reaction Ru(EtCp)(dmpd)(g) + 2 (CH3)3CNH2(g) → Ru(s) + 10 C2H4(g) + 2 HCN(g), dmpd: 2,4-dimethylpentadienyl | ωB97M-V with measured sublimation enthalpies (remark: this method missed its lab check) | reaction enthalpy at 298 K 9.39 eV
reaction Rh(acac)(CO)2(g) + 3/2 CH3OH(g) → Rh(s) + 3/2 HCHO(g) + 3/2 C2H2(g) + 4 CO(g) + 7/2 H2(g), acac: acetylacetonate | ωB97M(2) with measured sublimation enthalpies (remark: the same calculation in ωB97M-V missed its lab check) | reaction enthalpy at 298 K 7.48 eV
reaction Mo(N(CH3)2)4(g) → Mo(s) + 2 HN(CH3)2(g) + 2 CH3NCH2(g) | ωB97M-V with measured sublimation enthalpies (remark: this method missed its lab check) | reaction enthalpy at 298 K -0.29 eV